{"formula": "trigonal PbGe2Si3C6", "sg": "P31m", "xc": "GFN1-xTB (tight binding)", "K0 [GPa]": 175}
{"formula": "cubic ZrCe3O8", "sg": "Pm-3m", "xc": "SevenNet-l3i5 (machine-learned potential)", "K0 [GPa]": 188}